Q: What does r2SCAN meta-GGA give for a struck Ga lattice atom in GaN [No. 186] (wurtzite, coordinated by 4 N, 192-atom supercell at 0 K, recoil direction about 3° from [0001] and 3° from the direction to a bonded neighbor, impact parameter 0.1 Å with the N atom 1.9 Å ahead, single trajectory at a recoil energy of 42.8 eV) (remark: not checked against measurements)?
A: The stored energy E_stored of the displacement damage after structural relaxation is 8.15 eV.

Task: estimate the HSE06 on r2SCAN geometries result for an O atom (bonded to 3 Ga at 1.86 to 1.89 Å) in indium gallium oxide (amorphous, 1 In per 5 Ga) (quenched sample no. 7, free of defects) (remark: such values missed their lab check; a learned potential made the glass).
Answer: ¹⁷O quadrupole coupling C_Q (eQV_zz/h) 4.64 MHz

Q: What does r2SCAN+rVV10 give for a Si atom (in SiH3; bonded to 3 H, and to O of the surface) of the adsorbed product of the step O-H* + SiH3(NiPr2) → O-SiH3* + HNiPr2 on surface-hydroxylated bixbyite-structured Y₂O₃(111) bearing 3.1 bridge-bonded OH per nm² (0.52 nm⁻² coverage) (remark: the product may have lower forms)?
A: The shortest Si–H bond length is 1.49 Å, the longest Si–H bond is 1.52 Å, the d(Si–O_surf) is 1.61 Å and the height above the topmost non-hydrogen atom of the adsorbate-free surface is 1.4 Å.

Task: estimate the DD-RSH-CAM result for Rh on Ta's site in ferroelectric LiTaO3 [R3c].
Answer: ZPL (e⁻ capture at q = -1) 3.69 eV, Franck–Condon relaxation energy on electron trapping by the -1 charge state 0.96 eV, mean phonon energy ħω for electron capture at q = -1 96 meV, Huang–Rhys factor (lower bound) for electron capture in the -1 charge state 9.9, classical nonradiative multiphonon (NMP) barrier for electron capture in charge state -1 1.96 eV and PL peak position for radiative electron capture by the -1 charge state 2.74 eV

Task: estimate the B2GP-PLYP-D3(BJ)//ωB97X-D3(BJ) result for the gas-phase dissociative electron attachment e⁻ + CrO2Et2 → Cr(O)Et2 + O⁻ (remark: not checked against measurements; the double hybrid and the other functionals disagree; spin-contaminated).
Answer: thermodynamic threshold energy at 0 K 5.24 eV

Q: What does r2SCAN meta-GGA give for an O atom (bonded to 2 Ga and 1 Zn at 1.82 to 1.95 Å) in gallium zinc oxide (amorphous, 2 Ga per 1 Zn) (quenched sample no. 5, free of defects) (remark: such values missed their lab check; a learned potential made the glass)?
A: The ¹⁷O quadrupole coupling C_Q (eQV_zz/h) is 5.27 MHz and the EFG asymmetry parameter η is 0.70.

Task: estimate the HSE06 hybrid DFT result for V_O–2F complex near the interface of a-HfO₂ on a-InGa₃Zn₂O₈ (distance from interface 2 into the amorphous HfO₂: 0.1 Å) (remark: one site in one model; the defect moves or rebonds away from this site; a lower structure may be missing; includes a wider rearrangement of the stack; not checked against measurements).
Answer: energy gained by binding 2 separate interstitial F atoms from 4.0 Å into a-HfO₂ (positive if bound), EF at the top of the a-InGa₃Zn₂O₈ valence band 2.63 eV

Q: What does r2SCAN meta-GGA give for the V_{Si}-P_{Si} associate in α-quartz O₂Si (total magnetic moment 2 μB for q = +1 and 1 μB for q = 0)?
A: The mass-weighted displacement ΔQ between charge states +1 and 0 is 8.10 amu^½ Å and the peak atomic displacement for the +1/0 charge-state pair is 1.19 Å.

Q: What does r2SCAN on r2SCAN+rVV10 geometries give for a surface Ru atom (bonded to 3 H and 9 Ru, and to Si of the adsorbate; 0.3 Å above the adsorbate-free surface's top heavy atom; one of 2 alike) beside reacted SiH2(NHtBu)2 (turned into C8H23N2Si (with H from the slab, on Ru)) on Ru(0001) with 1 ML of H in fcc sites (0.63 nm⁻² coverage) (remark: other products may be lower)?
A: The Bader effective charge of ruthenium in the ground state is -0.03 e and the Bader charge on Ru in the core-hole state, including the charge of the hole is -0.31 e.

Task: estimate the RPBE ΔSCF on r2SCAN+rVV10 geometries result for a C atom (bonded to 3 H and Si; one of 2 alike) of intact adsorbed SiMe2(NMe2)2 on bare Cu(100) (coverage 0.99 per nm²) (remark: its lab check passed, but had no case like this; the hole is probably overscreened in this small cell).
Answer: EB(C 1s) (EF = 0, calibrated to one experimental line) 284.86 eV

Q: What does HISS give for a Ge•(Si₂Ge) dangling bond near the relaxed Si₀.₇₅Ge₀.₂₅(001)/SiO₂ boundary (0.9 Å into the Si0.75Ge0.25 from interface 1, total charge 0, reaction: Ge• + HCl → Ge-Cl + H) (remark: one path at one site in one model; the released atom ends up bonded, not free; an end point may not be fully relaxed; the path dips below its start; the path dips below its end; the products have a lower arrangement; not checked against measurements)?
A: The reaction energy ΔEr (EFS − EIS) is -0.28 eV.

Task: estimate the r2SCAN on HSE06 geometries result for the Ga_{Mg}-F_{O} associate in rocksalt MgO (charge +1, spin 1/2, about C4v symmetry, nucleus: F with 5 Mg at 1.95 to 2.21 Å, part of the defect, 2.55 Å from the atom with the most spin) (remark: this charge is never the stable one; in a test radical the isotropic part was over 25% off the all-electron value).
Answer: ¹⁹F isotropic hyperfine interaction A_iso 1004 MHz and axial component b of the fluorine-19 hyperfine interaction (A∥ = a_iso + 2b) 77.4 MHz